theta-Al2O3 [C2/m], Mg on Al's site next to Mg on Al's site, in its lowest form at each charge; DD-r²SCAN (remark: the pair may not be bound; not checked against measurements); transition level above valence band (0/-1): 1.87 eV; pressure coefficient of the transition level's height above the valence band (0/-1): -5 meV/GPa; pressure coefficient of the transition level's depth below the conduction band (0/-1): 50 meV/GPa
HfO2 [Pca21], In on Hf's site, net spin 1 μB at charge 0 and 0 μB at charge -1; HISS (remark: the same atoms are lower as another defect; the host itself traps this carrier about as well; this method missed its lab check); transition level above valence band (0/-1): 1.13 eV; transition level below conduction band (0/-1): 5.84 eV
rutile MgF2 [P42/mnm], vanadium (V, which isn't a vacancy) on Mg's site; DD-RSH-CAM (remark: less sure for a partly filled d or f shell; the host's gap may be too wide; this method missed its lab check); transition level above valence band (+2/+1): 4.23 eV; transition level below conduction band (+2/+1): 9.99 eV; transition level above valence band (+1/0): 8.04 eV; transition level below conduction band (+1/0): 6.17 eV
substitutional Zr on the B site (Zr_B) in freestanding monolayer h-BN; dielectric-dependent range-separated hybrid r²SCAN (remark: such values missed their lab check); transition level above valence band (+1/0): 3.19 eV; transition level relative to the vacuum level (+1/0): -4.66 eV
Si2N2O [Cmc21, orthorhombic], Sc_Si, ground-state configuration in each charge state; DD-r²SCAN (remark: not checked against measurements); transition level above valence band (+1/0): 0.96 eV; pressure coefficient of the transition level's height above the valence band (+1/0): 17 meV/GPa; pressure coefficient of the transition level's depth below the conduction band (+1/0): 46 meV/GPa
Ge4SeS3 [P-1], C on Ge's site, an ordered alloy, on the 2i site with 2 S + 1 Se neighbours at a mean 2.47 Å; G0W0@r²SCAN + r²SCAN+rVV10 relaxation energies (remark: not converged with the cell's size; not checked against measurements); transition level above valence band (-1/-2): 1.45 eV
α-quartz SiO2, Cu_i-C_O complex, total spin moment of 1 μB in the +2 charge state and 2 μB in the +1 charge state; r2SCAN meta-GGA (remark: may be a broken-symmetry spin state; the spin is unsure; this method missed its lab check); transition level above valence band (+2/+1): 0.29 eV; transition level below conduction band (+2/+1): 6.31 eV
zinc-blende GaSb [F-43m], Ga on Sb's site next to Ga on Sb's site, in its lowest form at each charge; r2SCAN meta-GGA (remark: the pair may not be bound; one charge would lose its carrier to a band; not checked against measurements); transition level above valence band (-2/-3): 0.46 eV; pressure coefficient of the transition level's height above the valence band (-2/-3): 14 meV/GPa; pressure coefficient of the transition level's depth below the conduction band (-2/-3): 127 meV/GPa
indium aluminum phosphide InAl3P4 [P-43m, cubic], Mn_i, atomically ordered alloy; r²SCAN with HSE06 band edges (remark: a lower state may be missing; less sure for a partly filled d or f shell; the host's gap may be too narrow); transition level above valence band (+2/+1): 1.53 eV; transition level below conduction band (+2/+1): 0.87 eV; transition level above valence band (+1/0): 1.99 eV; transition level below conduction band (+1/0): 0.42 eV
anatase TiO2 [I41/amd], Sc on Ti's site; r²SCAN with HSE06 band edges (remark: less sure for a partly filled d or f shell; the host's gap is unsure; this method missed its lab check); transition level above valence band (+1/-1): 0.73 eV; transition level below conduction band (+1/-1): 2.90 eV
Al2SbAs [P-4m2, tetragonal], Cu_Al, atomically ordered alloy; DD-RSH-CAM (remark: spin-orbit coupling matters here, and is left out; less sure for a partly filled d or f shell; this method missed its lab check); transition level above valence band (0/-1): 0.40 eV; transition level below conduction band (0/-1): 1.02 eV; transition level above valence band (-1/-2): 0.99 eV; transition level below conduction band (-1/-2): 0.44 eV
zircon (ZrSiO4), Al_i; G0W0@r²SCAN + r²SCAN relaxation energies (remark: a lower state may be missing; the host's gap may be too narrow; the carriers probably lie mostly on the host's atoms; not converged with the cell's size; not checked against measurements); transition level above valence band (+1/0): 6.23 eV
Si-I, Si_i-As_Si complex, total spin moment of 1 μB in the 0 charge state and 0 μB in the -1 charge state; HISS (remark: it has rearranged away from the named sites; this method missed its lab check); transition level above valence band (0/-1): 1.03 eV; transition level below conduction band (0/-1): 0.39 eV
C-type Sc2O3, F_O, total spin moment of 1 μB in the 0 charge state and 0 μB in the -1 charge state; HISS (remark: this method missed its lab check); transition level above valence band (0/-1): 6.18 eV; transition level below conduction band (0/-1): 0.47 eV
B1 MgO, Hg_Mg, total spin moment of 1 μB in the +1 charge state and 0 μB in the 0 charge state; HISS (remark: this method missed its lab check); transition level above valence band (+1/0): 1.43 eV; transition level below conduction band (+1/0): 6.38 eV
zinc-blende GaAs, Pt_Ga, ground-state configuration in each charge state; r2SCAN meta-GGA (remark: the spin is unsure); transition level above valence band (0/-1): 0.59 eV; pressure coefficient of the transition level's height above the valence band (0/-1): -1 meV/GPa; pressure coefficient of the transition level's depth below the conduction band (0/-1): 111 meV/GPa